Computed values

With r2SCAN, we obtain for the F<sub>i</sub> defect in AlNi (space group Pm-3m) (most stable position, F coordination: 2 Al + 2 Ni) a F vibrational energy ħω (lowest of three modes, frozen host lattice) of 28 meV, a F vibrational energy ħω (middle of three modes, frozen host lattice) of 32 meV and a highest of the three localised-mode energies of fluorine (frozen host) of 68 meV.